{"compound": "Sr6Ca2YO9", "space_group": "No. 148", "system": "(01-12) surface", "method": "r²SCAN+rVV10", "work function Φ [eV]": 2.72}
{"compound": "Ba6IrAu", "space_group": "Fdd2", "method": "r2SCAN meta-GGA", "theoretical density [g/cm^3]": 4.80, "signed distance to the hull of all other phases (positive above) [meV atom⁻¹]": -12, "cohesive energy [eV/atom]": 3.21, "DOS(EF) [per eV per atom]": 0.65}
{"compound": "Zr3Ni2CuSn3", "space_group": "No. 156", "system": "(11-20) surface, without spin polarization", "method": "r2SCAN meta-GGA", "γ_surf [J m-2]": 1.78}
{"compound": "Ba2BiF2", "space_group": "No. 139", "method": "r²SCAN+rVV10", "smallest principal plasma frequency [eV]": 0.06, "max. eigenvalue of the ωp tensor [eV]": 4.64, "a-axis plasma frequency [eV]": 4.64, "unscreened plasma frequency along b [eV]": 4.64, "plasma energy along the c direction [eV]": 0.06, "r.m.s. velocity on the Fermi surface [10⁵ m/s]": 9.07}
{"compound": "Pb3MgS4", "space_group": "No. 221", "method": "r²SCAN with spin-orbit coupling", "energy gap at the r²SCAN level with spin–orbit interaction [eV]": 0.03}
{"compound": "lithium vanadium disulfide", "space_group": "No. 194", "method": "HSE06 hybrid DFT", "calculated lowest direct bandgap [eV]": 1.64}
{"compound": "CaPb4Se5", "space_group": "R-3m", "system": "(10-17) surface", "method": "r²SCAN+rVV10", "γ_surf [J m-2]": 0.46}
{"compound": "beryllium diphosphide", "space_group": "No. 88", "method": "r2SCAN meta-GGA", "ε∞ (r2SCAN)": 9.16}
{"compound": "LiPdH2", "space_group": "No. 123", "method": "DFT (PBEsol)", "theoretical density [g/cm^3]": 6.26, "signed distance to the hull of all other phases (positive above) [meV atom⁻¹]": 40, "DOS(EF) [per eV per atom]": 0.19}
{"compound": "eulytite (bismuth orthosilicate)", "method": "r2SCAN meta-GGA", "bulk modulus B [GPa]": 65}
{"compound": "MgNi4Cd2Sn", "space_group": "No. 123", "method": "DFT (PBEsol)", "volume per atom [Å3/atom]": 14.3}
{"compound": "La3Cu2GaO9", "space_group": "No. 165", "method": "r²SCAN+U", "formation energy [eV/atom]": -2.51}